Simulation summary

- CaF2 (space group Pnma), (001) surface: r2SCAN+rVV10 surface energy γ 0.83 J m-2; vs experimental value: CaF2 (fluorite, Fm-3m): surface energy = 0.45 J/m² (controlled cleavage)
- tetragonal YPt2Zn4(301) surface (space group P42/mnm): DFT-r2SCAN surface energy γ 1.30 J m-2
- monoclinic YNb2O6(31-1) surface (space group C2/m): r2SCAN+rVV10 surface energy γ 1.11 J m-2
- PbZrO4 (space group P2/c), (111) surface: r2SCAN+rVV10 surface energy γ 1.27 J m-2
- LiNi2Si (space group Fm-3m), (331) surface, no spin: DFT-r2SCAN surface energy γ 1.51 J m-2
- cubic Ca3NF3(110) surface (space group Pm-3m): r2SCAN+rVV10 surface energy γ 0.96 J m-2
- B20 CrSi(100) surface, non-spin-polarized: DFT-PBEsol surface energy γ 2.52 J m-2
- rhombohedral Sb3Te2(01-18) surface (space group R-3m): r2SCAN+rVV10 surface energy γ 0.40 J m-2
- orthorhombic Pd2Te(001) surface (space group Pnma): DFT-r2SCAN surface energy γ 0.54 J m-2
- monoclinic Sb3AsTe6(20-3) surface (space group P21/m): r2SCAN+D4 surface energy γ 0.19 J m-2
- triclinic Ge7Si25(-212) surface (space group P1): DFT-r2SCAN (remark: may be polar) surface energy γ 1.55 J m-2
- Hg2Nb2O7 pyrochlore(110) surface: DFT-r2SCAN surface energy γ 1.59 J m-2
- NaSn3Se4 (space group I4/mmm), (101) surface: r2SCAN+rVV10 surface energy γ 0.38 J m-2
- Ruddlesden–Popper Sr3Sn2O7(100) surface (space group Cmc21): DFT-r2SCAN surface energy γ 0.78 J m-2
- monoclinic Mg(BrO3)2·H2O(010) surface (space group P21/c): DFT-r2SCAN (remark: perhaps lowered by a distortion) surface energy γ 0.22 J m-2
- orthorhombic Hg2CdTe2S(310) surface (space group Cmc21): r2SCAN+rVV10 surface energy γ 0.28 J m-2
- trigonal ZrAl4C4(0001) surface (space group P-3m1): DFT-r2SCAN surface energy γ 1.20 J m-2
- orthorhombic TiW2Re(112) surface (space group Immm): DFT-r2SCAN surface energy γ 3.24 J m-2
- tetragonal MgGa2SiN4(102) surface (space group I-42m): DFT-r2SCAN surface energy γ 2.19 J m-2
- orthorhombic KNd(CO3)2(001) surface (space group Pmn21): r2SCAN+rVV10 (remark: may be polar) surface energy γ 0.76 J m-2
- monoclinic NaNb2O4(AsO4) (space group P21/c), (010) face: DFT-r2SCAN surface energy γ 0.67 J m-2
- tetragonal Zr2Ge(211) surface (space group I4/mcm): DFT-PBEsol surface energy γ 2.03 J m-2
- monoclinic Ba3SeO6(010) surface (space group C2/m): DFT-r2SCAN surface energy γ 0.64 J m-2
- defect-spinel Al2S3(001) surface: DFT-r2SCAN surface energy γ 0.29 J m-2
- rhombohedral Ca2Au6Si3(11-26) surface (space group R-3c): DFT-r2SCAN surface energy γ 0.82 J m-2
- triclinic RaP8(011) surface (space group P-1): DFT-r2SCAN surface energy γ 0.60 J m-2
- Nd2Pt8Si (space group Amm2), (031) surface: DFT-r2SCAN surface energy γ 1.72 J m-2
- cubic Sc3PbO(111) surface (space group Pm-3m): r2SCAN+rVV10 surface energy γ 1.03 J m-2
- TlHfSe2 (space group P-3m1), (0001) surface: r2SCAN+rVV10 surface energy γ 0.38 J m-2
- tetragonal Mg4CdTe5(121) surface (space group I-4): r2SCAN+rVV10 surface energy γ 0.59 J m-2
- BiMnO3 (space group Pnma), (001) surface: r2SCAN+rVV10 surface energy γ 1.02 J m-2
- tetragonal Zr2Zn(100) surface (space group I4/mmm): DFT-r2SCAN surface energy γ 1.86 J m-2